Simulation summary

BO on the Al/Co-terminated (110) surface of CoAl; rev-vdW-DF2; minimum bond length from adsorbed-species boron to surface cobalt 1.89 Å; minimum bond length from adsorbed-species boron to surface aluminum 2.50 Å; B–O bond length in the adsorbate 1.27 Å
BCl₃ adsorbate on a clean CoSi₂(111) substrate ending in a Si/Co/Si trilayer, 0.91 intact molecules per nm²; rev-vdW-DF2 (remark: at best metastable, as a reacted form is lower in r2SCAN+rVV10); min. d(B–Co), adsorbate B to surface Co 2.05 Å
BBB adsorbed on Co/Si-terminated CoSi(100); rev-vdW-DF2 (remark: the surface itself rearranges; an adsorbed atom has sunk below the surface); minimum bond length from adsorbed-species boron to surface cobalt 1.91 Å; minimum bond length from adsorbed-species boron to surface silicon 2.07 Å; longest B–B bond in the adsorbed species 1.72 Å